Simulation summary

Compound & System & Method & Remark & Result \\
\hline
low-density amorphous structure of InGaZnO4 at 4.75 grams per cubic centimetre & Zn atom (neighbours O at 1.88, 1.98, 2.00 and 2.08 Å; nearest metal Ga at 2.87 Å), pristine, quenched model 7 & r²SCAN & not checked against measurements; a learned potential made the glass & ΔEB(Zn 1s, initial state) with respect to the pristine-film Zn average -0.24 eV \\
m-ZrO2(-111) hydroxylated with 4.5 bridging OH nm⁻² & HfCl4 adsorbed on a full inhibitor layer of bis(dimethylamino)dimethylsilane (bound by SiMe2(NMe2)2 + H* → SiC4H12N* + C2H7N; 2.3 per nm²), 1.33 nm² of surface per supercell & transition-state theory on optB88-vdW//r²SCAN+rVV10 & not checked against measurements; the reference layer relaxed to a lower form; with estimated vibrations & base-10 logarithm of the rate constant for desorption of the intact molecule in s⁻¹ at 150 °C 12.2 \\
a 4-atom W cluster on Pt(111) & unreacted with the surface & RPBE & the same calculation in r2SCAN+rVV10 missed its lab check & energy of the heaped or upright form less the flat-lying form 0.63 eV \\
reactant complex of the gas-phase reaction Si(CH3)3(NHSi(CH3)3) + SiH3OH → Si(CH3)3(OSiH3) + Si(CH3)3(NH2) & singlet; second reactant: a molecular model of a lone silanol, in its smallest model; surface modeled: silica & ωB97M-V//ωB97X-D3(BJ) & not checked against measurements & ΔH(298 K) relative to separated reactants -28.6 kJ mol⁻¹ \\
gaseous InMeEt & name: ethyl(methyl)indium & ωB97M-V//ωB97X-D3(BJ) & - & weight of In-centered 5p orbitals in the vertical-ionization hole orbital 40 %; weight of In-centered 5s orbitals in the vertical-ionization hole orbital 24 %; weight of C-centered 2p orbitals in the vertical-ionization hole orbital 22 %; weight of H-centered 1s orbitals in the vertical-ionization hole orbital 4 %; contribution from outside the free atoms' occupied shells to the orbital emptied by vertical ionisation 7 %; hole-orbital RMS radius (vertical ionisation) 2.0 angstrom \\
gas-phase cleavage of the Sn⁺–Br bond in SnBr⁺ to give Sn⁺ and Br & - & ωB97M-V//ωB97X-D3(BJ) & not checked against measurements & dissociation energy D_0 3.23 eV \\
reaction RuF2* + H* → RuF* + HF* on the Ru(0001) surface & - & harmonic transition-state theory on optB88-vdW//rev-vdW-DF2 & the same calculation in rev-vdW-DF2 missed its lab check on barriers; a lower path, on which other bonds change too, may exist & base-10 logarithm of the per-site forward rate constant in s⁻¹ at 200 °C and unit coverages 2.3; base-10 logarithm of the per-site forward rate constant in s⁻¹ at 300 °C and unit coverages 4.4; base-10 logarithm of the per-site forward rate constant in s⁻¹ at 400 °C and unit coverages 5.8 \\
dissociation of WOF2⁻ into WF2 and O⁻ in the gas phase & - & ωB97M-V//ωB97X-D3(BJ) & not checked against measurements; unsure, as CCSD(T) disagrees; a ground state's spin is unsure & dissociation energy D_0 7.27 eV \\
monoclinic HfO2, space group P21/c, with Ce substituted on 12.5% of the cation sublattice & in-plane lattice fixed to the polar phase's (001) plane at 0% biaxial strain, most stable orientation of this phase, one Hf28Ce4O64 special quasirandom structure & r²SCAN & not checked against measurements & direction-averaged clamped-strain static permittivity 19.6; static εzz at fixed strain, z along the film normal, the long axis along z and the twofold axis normal to z 16.9; direction-averaged optical permittivity 4.83; lowest principal static κ at fixed strain 16.6; middle eigenvalue of the static dielectric tensor at fixed strain 20.8; maximum principal value of the clamped static dielectric tensor (constant strain) 21.4 \\
hydroxylated α-cristobalite SiO2(101) surface with a single-silanol density of 4.9 OH/nm² & etch step (*O)3Si(OH) + HF(g) + HF(g) → (*O)3SiF + HF(g) + H2O(g) (HF replacing OH, with a second HF as the proton's relay), periodic surface cell, 1.63 nm² in area & HSE06-D3(BJ)//r²SCAN+rVV10 & r2SCAN+rVV10 missed its lab check on barriers & E(TS) − E(adsorbed state) 0.90 eV; saddle-point energy relative to the separated reactants -0.20 eV; reverse reaction barrier with the products still adsorbed 1.44 eV; effective barrier including desorption, defined as the largest rise from any state to a later state 1.33 eV \\
bare bixbyite Y2O3(111) & reaction Y* + Hhfac(g) → Y(hfac)* + H* (on O) at a top Y atom (originally bonded to 5 O), 1.94 nm² cell & RPBE//r²SCAN+rVV10 & not checked against measurements; a state may be metastable & ligand-uptake reaction energy -1.63 eV \\
gas-phase dissociative electron attachment e⁻ + Mn(allyl)2 → Mn(allyl)⁻ + allyl & - & B2GP-PLYP-D3(BJ)//ωB97X-D3(BJ) & not checked against measurements; a ground state's spin is unsure; spin-contaminated & thermodynamic threshold (T = 0 K) 1.40 eV \\
SiCl2I adsorbed on Si-terminated ZrSi2(021) (axes c < a < b) & - & RPBE//rev-vdW-DF2 & the same calculation in rev-vdW-DF2 missed its lab check & formation energy (gas-phase reference states: HCl, SiH4, HI, H2) -2.23 eV \\
the reaction MoF6* → MoF5* + F* on Mo(110) precovered with 23.2 B per nm² & 1.12 nm² cell & r²SCAN+rVV10//rev-vdW-DF2 & the same calculation in rev-vdW-DF2 missed its lab check on clean surfaces' barriers; only an estimate, as no saddle converged; the clean surface's value is doubtful & transition-state energy relative to that on the clean surface, both referenced to the gas phase 1.86 eV \\
bare (100)-oriented silicon surface with asymmetric dimers in a primitive (2×2) pattern & surface Si atom (bonded to H and 3 Si; 0.3 Å below the adsorbate-free surface's top heavy atom) beside reacted H2Se (split into HSe (on Si) and H (on Si)), surface coverage 0.85 nm⁻² & HSE06 ΔSCF on r²SCAN+rVV10 geometries & its lab check passed, but had no case like this; other products may be lower & Si 2p3/2 core-electron binding energy (CEBE) from the adsorbate-free substrate's vacuum level on a scale anchored to one measured line 104.68 eV; Si 2p3/2 CLS relative to the substrate component 0.39 eV \\
gas-phase dissociation Mo(NtBu)Cl⁻ → MoCl⁻ + NtBu & - & ωB97M-V//ωB97X-D3(BJ) & not checked against measurements; a ground state's spin is unsure & dissociation energy D_0 4.75 eV \\